Calculated properties

Task: estimate the BLYP result for the (101) surface of Co3Pt2Al (space group P4/mmm) (10.4 Å film).
Answer: density of states within about 0.2 eV of the Fermi level 1.296 states/eV per atom, spin polarisation near the Fermi level -58.67 % and largest spin moment on one atom 1.959 μB

Q: What does r2SCAN give for Ba₂Pt₅Si (space group I4mm)?
A: The density of states within about 0.4 eV of the Fermi level is 0.333 states/eV per atom.

Q: What does r2SCAN give for Pt₄Pd₅Ge₄(101) surface (space group I4/m) (11.1 Å thick film)?
A: The surface energy is 1.3 J/m².

Q: What does TASK give for PtTeCl₂ (space group P-1)?
A: The electron effective mass is 0.64 electron masses.

Q: What does r2SCAN give for Hg₂Zn₆Se₅STe₂ (space group P1) (short dopant–dopant distance)?
A: The computed widest gap near the Fermi level is 0.641 eV and the computed gap between filled and empty levels is 0.641 eV.

In the lab, CoPt (P4/mmm) shows a density of 15.5 g/cm³ (permanent magnet grade).
Q: What does r2SCAN give for CoPt (space group P4/nmm)?
A: The lattice constant a is 2.730 Å, the lattice constant c is 7.085 Å, the density is 15.97 g/cm³, the mean distance to the nearest neighbour is 2.515 Å and the shortest distance between two atoms is 2.406 Å.

Task: estimate the HSE06 result for LaRh2CoB (space group P2/m) (remark: doubtful: the cells may be in different spin or electronic states, so their differences needn't come from the stated change).
Answer: density of states within about 0.4 eV of the Fermi level 0.266 states/eV per atom, spin polarisation near the Fermi level -30.99 % and largest spin moment on one atom 1.743 μB

Task: estimate the HSE06 result for Sn incorporated on the Nb sublattice (Sn_Nb) in layered lithium niobite (1-in-8 replacement) (remark: doubtful: the step to a band edge, which was taken from another method's bands, may not hold here).
Answer: computed gap between filled and empty levels 0.000 eV

Q: What does r2SCAN give for Cl incorporated on the Te sublattice (Cl_Te) in Cu₂HgGeSe₂Te₂ (space group C2) (1-in-8 replacement)?
A: The density of states within about 0.4 eV of the Fermi level is 0.300 states/eV per atom.

Q: What does HSE06 give for WPt5 (space group Cmmm)?
A: The density of states within about 0.2 eV of the Fermi level is 0.602 states/eV per atom.

Q: What does HSE06 give for the (110) surface of FePt4Zn (space group P4/mmm) (7.7 Å film)?
A: The density of states within about 0.2 eV of the Fermi level is 0.358 states/eV per atom, the spin polarisation near the Fermi level is -2.04 % and the largest spin moment on one atom is 3.743 μB.

Q: What does TPSS give for RbK₂Cl₃(010) surface (space group Immm) (9.5 Å thick film) (remark: doubtful: it includes the strain energy of another functional's geometry)?
A: The surface energy is 0.1 J/m².

Q: What does HISS+SOC give for SnSi₃(100) surface (space group Pmmn) (6.0 Å slab, dangling bonds saturated with H)?
A: The computed band gap is 2.4 eV.

Task: estimate the PET-OMat-S (machine-learned potential) result for a neutral Pd vacancy in Sc2PdAu (space group P4/mmm) (32-atom cell, from the pure elements).
Answer: formation energy 2.2 eV

Task: estimate the HSE06 result for the (010) surface of AgCu3Au4Sn4 (space group C2/m) (6.5 Å film) (remark: doubtful: the k-mesh, or the interpolation on it, may be too coarse).
Answer: work function 4.4 eV

Task: estimate the r2SCAN result for a neutral In interstitial in In2Te (space group P-3m1) (54-atom cell, In-rich).
Answer: formation energy 1.1 eV

Task: estimate the HISS result for In₅P₄As(11-20) surface (space group R-3m) (7.7 Å thick film).
Answer: computed band gap 0.0 eV

Q: What does r²SCAN+SOC give for a neutral Ca-on-Mg antisite defect (Ca_Mg) in Ca₂MgAu (space group P4/mmm) (32-atom simulation cell)?
A: The density of states within about 0.4 eV of the Fermi level is 0.638 states/eV per atom.

Task: estimate the PET-OMat-S (machine-learned potential) result for Cu₄Al(101) surface (space group I4/m) (9.2 Å thick film).
Answer: surface energy 1.7 J/m²

Task: estimate the HSE06+D3 result for a sheet of Hf₃S₃Se₂Te (space group Cm) (1L).
Answer: cleavage energy 0.2 J/m²

Task: estimate the r2SCAN result for beta-molybdenum monoboride(100) surface (space group Cmcm) (9.4 Å thick film).
Answer: density of states within about 0.2 eV of the Fermi level 0.514 states/eV per atom

Q: What does LDA give for Ag₂Sn₃Se₈(100) surface (space group C2/m) (12.5 Å thick film) (remark: doubtful: it includes the strain energy of another functional's geometry)?
A: The surface energy is 0.0 J/m².

Task: estimate the PBEsol result for a neutral Pd-on-Bi antisite defect (Pd_Bi) (11-fold site) in Pd₅Bi₂ (space group P-1) (28-atom simulation cell).
Answer: density of states within about 0.4 eV of the Fermi level 0.580 states/eV per atom

Q: What does HISS give for Bi₂Sb₂Te₃(11-20) surface (space group R-3m) (10.9 Å thick film)?
A: The work function is 4.6 eV.

Task: estimate the optPBE-vdW result for PtPd₅GeSi₂ (space group Amm2).
Answer: density of states within about 0.4 eV of the Fermi level 0.229 states/eV per atom

Task: estimate the PET-OMat-S (machine-learned potential) result for the (11-20) surface of MnCoGe (space group P63/mmc) (8.0 Å film).
Answer: surface energy 1.6 J/m²

Q: What does MACE-MPA-0 (machine-learned potential) give for Ti₄MoBi(010) surface (space group C2/m) (6.8 Å thick film)?
A: The surface energy is 1.6 J/m².

Q: What does EAM (force field) give for ZrTa₂Fe₃(101) surface (space group P4/mmm) (11.6 Å thick film)?
A: The surface energy is 2.7 J/m².

Q: What does r²SCAN+rVV10 give for MgSnGe₂O₆(001) surface (space group C2/c) (5.4 Å thick film)?
A: The ionization energy is 6.3 eV.

Q: What does SevenNet-l3i5 (machine-learned potential) give for Y₃Pd₂ (space group P4/mbm)?
A: The lowest optical phonon at the zone centre (negative if imaginary) is 52.08 cm⁻¹.

Q: What does MGGAC give for the (101) surface of TlSe-type KInS2 (space group I4/mcm) (12.6 Å film)?
A: The computed band gap is 3.3 eV.

Q: What does SevenNet-0 (machine-learned potential) give for CoNiAuCuN (space group Pmmm)?
A: The volume is 12 Å³ per atom.